Simulation summary

compound & symmetry & case & theory & remark & result \\
\hline
tetragonal RhZrMg & P4/nmm, No. 129 & - & AM05 & - & density of states within about 0.2 eV of the Fermi level 0.546 states/eV per atom \\
WTaGeSi3 & Amm2 & - & HSE06 & - & density of states within about 0.2 eV of the Fermi level 0.198 states/eV per atom \\
Ag3CoAl4 & P4/mmm & - & LDA & - & density of states within about 0.2 eV of the Fermi level 0.442 states/eV per atom; spin polarisation near the Fermi level -10.03 %; largest spin moment on one atom 0.213 μB \\
δ′-dititanium nitride & I41/amd, No. 141 & (001) biaxial strain, ε_∥ = +2%, ε_⊥ = 0 & HSE06 & - & density of states within about 0.2 eV of the Fermi level 0.283 states/eV per atom; energy relative to the unstrained cell 16.34 meV/atom; mean in-plane stress, positive in tension 10.01 GPa \\
rhombohedral Al2PtCa & R3m, No. 160 & cell parameters taken from BaPtAl2 & PBEsol & - & density of states within about 0.2 eV of the Fermi level 0.504 states/eV per atom; mean Fermi velocity 6.103 10⁵ m/s; Drude plasma energy (mean over directions) 5.055 eV; Drude plasma energy (in the basal plane) 5.287 eV; Drude plasma energy (along c) 4.554 eV; resistivity times mean free path, ρλ (mean over directions) 14.27 10⁻¹⁶ Ω m² \\
rhombohedral Zr3N2 & R-3m, No. 166 & under uniaxial strain of +1.2% in the [1-100] direction & r2SCAN & - & density of states within about 0.2 eV of the Fermi level 0.423 states/eV per atom; energy relative to the unstrained cell 1.994 meV/atom; uniaxial stress, positive in tension 3.715 GPa \\
tetragonal Au3Pt & P4/mmm, No. 123 & - & PBEsol & - & density of states within about 0.2 eV of the Fermi level 0.403 states/eV per atom; mean Fermi velocity 8.125 10⁵ m/s; Drude plasma energy (mean over directions) 6.981 eV; Drude plasma energy (in the basal plane) 7.002 eV; Drude plasma energy (along c) 6.937 eV; resistivity times mean free path, ρλ (mean over directions) 8.995 10⁻¹⁶ Ω m² \\
YPdMgGe2 & I-4m2 & - & r²SCAN+SOC & - & density of states within about 0.2 eV of the Fermi level 0.213 states/eV per atom \\
tetragonal Ru2LaZnGe2 & P4mm, No. 99 & - & rev-vdW-DF2 & - & density of states within about 0.2 eV of the Fermi level 0.438 states/eV per atom \\
cubic CuRh2Nb & Fm-3m, No. 225 & - & PBEsol & - & density of states within about 0.2 eV of the Fermi level 0.272 states/eV per atom; mean Fermi velocity 4.604 10⁵ m/s; shear modulus (Hill average) 42.24 GPa; Young's modulus (Hill average) 119.8 GPa; elastic constant C11 246.9 GPa; elastic constant C12 240.2 GPa \\
orthorhombic Ga2NiCa & Cmcm, No. 63 & - & LDA (VWN) & - & density of states within about 0.2 eV of the Fermi level 0.466 states/eV per atom \\
tetragonal Mg2Sr2SiGe & P4mm, No. 99 & under uniaxial strain of -1.5% in the [110] direction & r2SCAN & - & density of states within about 0.2 eV of the Fermi level 0.045 states/eV per atom; energy relative to the unstrained cell 1.568 meV/atom; uniaxial stress, positive in tension -1.308 GPa \\
W3NbRh2 & Fmm2 & - & WC & - & density of states within about 0.2 eV of the Fermi level 1.023 states/eV per atom \\
cubic AlCu2Ti & Fm-3m, No. 225 & +1% (110) biaxial strain & HSE06 & - & density of states within about 0.2 eV of the Fermi level 0.334 states/eV per atom; mean Fermi velocity 6.497 10⁵ m/s; energy relative to the unstrained cell 2.314 meV/atom; mean in-plane stress, positive in tension 2.647 GPa \\
Ag2GaAl2 & P-3m1 & - & HSE06 & - & density of states within about 0.2 eV of the Fermi level 0.318 states/eV per atom \\
delafossite CoPdO2 & R-3m, No. 166 & -1.6% (10-10) biaxial strain & HSE06 & - & density of states within about 0.2 eV of the Fermi level 0.073 states/eV per atom; energy relative to the unstrained cell 9.439 meV/atom; mean in-plane stress, positive in tension -9.569 GPa \\
hexagonal SnCuSc & P63mc, No. 186 & cell parameters taken from ScPtSn & r2SCAN & - & density of states within about 0.2 eV of the Fermi level 0.177 states/eV per atom; Drude plasma energy (mean over directions) 1.952 eV; Drude plasma energy (in the basal plane) 2.176 eV; Drude plasma energy (along c) 1.400 eV; resistivity times mean free path, ρλ (mean over directions) 61.87 10⁻¹⁶ Ω m²; resistivity times mean free path, ρλ (in the basal plane) 51.15 10⁻¹⁶ Ω m² \\
tetragonal AgCu2Nb & P4/mmm, No. 123 & - & LDA & - & density of states within about 0.2 eV of the Fermi level 0.580 states/eV per atom; mean Fermi velocity 4.831 10⁵ m/s \\
tetragonal Cu4Pt2Ba & I4/mmm, No. 139 & - & HSE06 & - & density of states within about 0.2 eV of the Fermi level 0.302 states/eV per atom; shear modulus (Hill average) 37.42 GPa; Young's modulus (Hill average) 100.7 GPa; elastic constant C11 147.4 GPa; elastic constant C12 107.1 GPa; elastic constant C13 63.45 GPa \\
trigonal TiHf3P4 & P3m1, No. 156 & - & r²SCAN-L & - & density of states within about 0.2 eV of the Fermi level 0.312 states/eV per atom \\
monoclinic Al2Ag2Mg & C2/m, No. 12 & - & TASK & - & density of states within about 0.2 eV of the Fermi level 0.247 states/eV per atom \\
trigonal Sn3Co2 & P-3m1, No. 164 & - & LDA & - & density of states within about 0.2 eV of the Fermi level 0.506 states/eV per atom; shear modulus (Hill average) 41.52 GPa; Young's modulus (Hill average) 112.0 GPa; elastic constant C11 163.5 GPa; elastic constant C12 97.80 GPa; elastic constant C13 97.24 GPa \\
Pd2Tl3 & P-3m1 & - & SCAN & - & density of states within about 0.2 eV of the Fermi level 0.290 states/eV per atom \\
orthorhombic NiSiGe & Pmn21, No. 31 & - & PBEsol & - & density of states within about 0.2 eV of the Fermi level 0.345 states/eV per atom; shear modulus (Hill average) 64.06 GPa; Young's modulus (Hill average) 166.2 GPa; Poisson's ratio (Hill average) 0.297; longitudinal speed of sound in a polycrystal 5.973 km/s; transverse speed of sound in a polycrystal 3.208 km/s \\
trigonal lithium gallium telluride (LiGaTe2) & P3m1, No. 156 & cell parameters taken from LiAlTe2 & WC & - & density of states within about 0.2 eV of the Fermi level 0.257 states/eV per atom; mean Fermi velocity 3.778 10⁵ m/s \\
Sn3Se4Te2 & P3m1 & at 1 GPa & MS-PBEl & - & density of states within about 0.2 eV of the Fermi level 0.193 states/eV per atom \\
tetragonal SnTi2Mg & P4/mmm, No. 123 & cell parameters taken from MgSc2Sn & vdW-DF-C09 & doubtful & density of states within about 0.2 eV of the Fermi level 1.340 states/eV per atom; mean Fermi velocity 2.305 10⁵ m/s; largest spin moment on one atom 0.000 μB \\
cubic Ir7Fe & Fm-3m, No. 225 & under 20 GPa pressure & LDA & not the ground state; doubtful & density of states within about 0.2 eV of the Fermi level 1.054 states/eV per atom \\
trigonal indium(I) sulfide (In2S) & P-3m1, No. 164 & - & PBEsol & - & density of states within about 0.2 eV of the Fermi level 0.304 states/eV per atom; mean Fermi velocity 8.798 10⁵ m/s \\
monoclinic PtBaAs2 & P2/m, No. 10 & - & HISS+SOC & - & density of states within about 0.2 eV of the Fermi level 0.076 states/eV per atom \\
tetragonal In3Lu2La & P4/mmm, No. 123 & - & PBEsol & - & density of states within about 0.2 eV of the Fermi level 0.588 states/eV per atom; shear modulus (Hill average) 27.66 GPa; Young's modulus (Hill average) 72.34 GPa; elastic constant C11 73.89 GPa; elastic constant C12 56.82 GPa; elastic constant C13 54.63 GPa \\
rhombohedral RuW & R3, No. 146 & cell parameters taken from WMo & PBEsol & - & density of states within about 0.2 eV of the Fermi level 0.999 states/eV per atom \\